First-principles data

Calculations on the reaction CH3OH* → CH3* + OH* on Ni/Si-terminated NiSi(010) (axes b < a < c) with rev-vdW-DF2 yield a C-O distance in the transition state (breaking bond) of 2.13 Å, a magnitude of the transition state's imaginary frequency (rigid slab) of 358 cm-1, a net Bader charge on the adsorbate in the transition state of -0.52 e and a zero-point correction to the forward barrier of -0.14 eV. Calculations on the elementary step CH₃C(O)CHCCH* + * → CH₃CCHCCH* + O* on Mo(321) with rev-vdW-DF2 yield a C-O distance in the transition state (breaking bond) of 1.70 Å, a magnitude of the transition state's imaginary frequency (rigid slab) of 417 cm-1, a net Bader charge on the adsorbate in the transition state of -2.35 e and a zero-point correction to the forward barrier of -0.12 eV. With rev-vdW-DF2, we obtain for the O-loss step CH₂C(O)CHCC* → CH₂CCHCC* + O* on the ScSi(010) slab (Sc/Si-terminated, bulk cell edges c < a < b) a C-O distance in the transition state (breaking bond) of 1.80 Å, a magnitude of the transition state's imaginary frequency (rigid slab) of 417 cm-1, a net Bader charge on the adsorbate in the transition state of -4.02 e and a zero-point correction to the forward barrier of -0.10 eV. Calculations on the elementary step CH₃CO* + * → CH₃C* + O* on Ir(111) with rev-vdW-DF2 yield a C-O distance in the transition state (breaking bond) of 1.90 Å, a magnitude of the transition state's imaginary frequency (rigid slab) of 495 cm-1, a net Bader charge on the adsorbate in the transition state of -0.68 e and a zero-point correction to the forward barrier of -0.07 eV. With rev-vdW-DF2, we obtain for the formation of CH₂* and O* from HCHO* on the Mo/N-terminated β-Mo₂N(001) slab a C-O distance in the transition state (breaking bond) of 2.02 Å, a magnitude of the transition state's imaginary frequency (rigid slab) of 399 cm-1, a net Bader charge on the adsorbate in the transition state of -1.16 e and a zero-point correction to the forward barrier of -0.04 eV. Calculations on the elementary step CHCO* → CHC* + O* on CH₃C-covered Rh(111) with 6.0 preadsorbed CH₃C per nm² (surface cell area 1.01 nm²) with rev-vdW-DF2 yield a C-O distance in the transition state (breaking bond) of 1.90 Å, a magnitude of the transition state's imaginary frequency (rigid slab) of 470 cm-1, a net Bader charge on the adsorbate in the transition state of -1.01 e and a zero-point correction to the forward barrier of -0.08 eV. With rev-vdW-DF2, we obtain for CH₃OH(ads) → CH₃(ads) + OH(ads) on mixed-terminated (Al/Ni) NiAl(110) (remark: a structure isn't fully relaxed) a C-O distance in the transition state (breaking bond) of 2.42 Å, a magnitude of the transition state's imaginary frequency (rigid slab) of 202 cm-1, a net Bader charge on the adsorbate in the transition state of -0.82 e and a zero-point correction to the forward barrier of -0.20 eV. Calculations on the reaction CH3CCHC(CH3)O* → CH3CCHCCH3* + O* on Al/Sc-terminated Al3Sc(111) with rev-vdW-DF2 yield a C-O distance in the transition state (breaking bond) of 1.81 Å, a magnitude of the transition state's imaginary frequency (rigid slab) of 421 cm-1, a net Bader charge on the adsorbate in the transition state of -2.86 e and a zero-point correction to the forward barrier of -0.08 eV. Calculations on COOH(ads) → CO(ads) + OH(ads) on mixed-terminated (Co/Si) CoSi₂(110) with rev-vdW-DF2 (remark: the saddle is mainly another motion than the bond's breaking) yield a C-O distance in the transition state (breaking bond) of 1.39 Å, a magnitude of the transition state's imaginary frequency (rigid slab) of 31 cm-1, a net Bader charge on the adsorbate in the transition state of -0.74 e and a zero-point correction to the forward barrier of -0.05 eV. With rev-vdW-DF2, we obtain for the reaction CH2CO* → CH2C* + O* on Ru(10-11) a C-O distance in the transition state (breaking bond) of 1.97 Å, a magnitude of the transition state's imaginary frequency (rigid slab) of 464 cm-1, a net Bader charge on the adsorbate in the transition state of -1.04 e and a zero-point correction to the forward barrier of -0.07 eV. Calculations on CoAl(110), Al/Co-terminated: CO* → C* + O* with rev-vdW-DF2 yield a C-O distance in the transition state (breaking bond) of 1.75 Å, a magnitude of the transition state's imaginary frequency (rigid slab) of 474 cm-1, a net Bader charge on the adsorbate in the transition state of -1.87 e and a zero-point correction to the forward barrier of -0.07 eV. With rev-vdW-DF2, we obtain for the elementary step CH₃N(CH₃)CHO* + * → CH₃N(CH)CH₃* + O* on Cu(111) a C-O distance in the transition state (breaking bond) of 1.98 Å, a magnitude of the transition state's imaginary frequency (rigid slab) of 139 cm-1, a net Bader charge on the adsorbate in the transition state of -0.73 e and a zero-point correction to the forward barrier of -0.07 eV. Calculations on the reaction CO2* → CO* + O* on Si-terminated tetragonal WSi2(112) with rev-vdW-DF2 yield a C-O distance in the transition state (breaking bond) of 2.09 Å, a magnitude of the transition state's imaginary frequency (rigid slab) of 246 cm-1, a net Bader charge on the adsorbate in the transition state of -1.59 e and a zero-point correction to the forward barrier of -0.05 eV. Calculations on the reaction HCHO* → CH2* + O* on Si-terminated IrSi(011) (axes b < a < c) with rev-vdW-DF2 yield a C-O distance in the transition state (breaking bond) of 2.23 Å, a magnitude of the transition state's imaginary frequency (rigid slab) of 373 cm-1, a net Bader charge on the adsorbate in the transition state of -1.28 e and a zero-point correction to the forward barrier of -0.08 eV. With rev-vdW-DF2, we obtain for the surface reaction CH₂CCHC(CH₂)O* → CH₂CCHCCH₂* + O* on the Si-terminated PtSi(011) surface (axes b < a < c) a C-O distance in the transition state (breaking bond) of 2.10 Å, a magnitude of the transition state's imaginary frequency (rigid slab) of 315 cm-1, a net Bader charge on the adsorbate in the transition state of -2.23 e and a zero-point correction to the forward barrier of -0.12 eV. Calculations on CH₃C(O)CCCH₂* dissociation to CH₃CCCCH₂* + O* over the Ru/Si-terminated CsCl-type RuSi(110) slab with rev-vdW-DF2 yield a C-O distance in the transition state (breaking bond) of 2.06 Å, a magnitude of the transition state's imaginary frequency (rigid slab) of 315 cm-1, a net Bader charge on the adsorbate in the transition state of -2.07 e and a zero-point correction to the forward barrier of -0.08 eV. Calculations on the reaction CH3OH* → CH3* + OH* on Si-terminated TaSi2(10-12) with rev-vdW-DF2 (remark: a structure isn't fully relaxed; a lower path, on which other bonds change too, may exist) yield a C-O distance in the transition state (breaking bond) of 2.07 Å, a magnitude of the transition state's imaginary frequency (rigid slab) of 267 cm-1, a net Bader charge on the adsorbate in the transition state of -0.52 e and a zero-point correction to the forward barrier of -0.15 eV. Calculations on CH₂OH(ads) → CH₂(ads) + OH(ads) on mixed-terminated (N/Ti) TiN(100) with rev-vdW-DF2 yield a C-O distance in the transition state (breaking bond) of 2.24 Å, a magnitude of the transition state's imaginary frequency (rigid slab) of 295 cm-1, a net Bader charge on the adsorbate in the transition state of -0.88 e and a zero-point correction to the forward barrier of -0.12 eV. With rev-vdW-DF2, we obtain for the reaction CH3C(O)CHC(CH2)O* → CH3CCHC(CH2)O* + O* on Al-terminated θ-CuAl2(001) a C-O distance in the transition state (breaking bond) of 1.98 Å, a magnitude of the transition state's imaginary frequency (rigid slab) of 283 cm-1, a net Bader charge on the adsorbate in the transition state of -3.28 e and a zero-point correction to the forward barrier of -0.04 eV. With rev-vdW-DF2, we obtain for the reaction CH2OH* → CH2* + OH* on Al/Rh-terminated RhAl(110) a C-O distance in the transition state (breaking bond) of 2.14 Å, a magnitude of the transition state's imaginary frequency (rigid slab) of 239 cm-1, a net Bader charge on the adsorbate in the transition state of -0.73 e and a zero-point correction to the forward barrier of -0.10 eV. With rev-vdW-DF2, we obtain for CH₃O_ad → CH₃_ad + O_ad on TiSi₂(021) (C49 phase, Si termination, axes b > c > a) a C-O distance in the transition state (breaking bond) of 2.01 Å, a magnitude of the transition state's imaginary frequency (rigid slab) of 488 cm-1, a net Bader charge on the adsorbate in the transition state of -1.12 e and a zero-point correction to the forward barrier of -0.12 eV.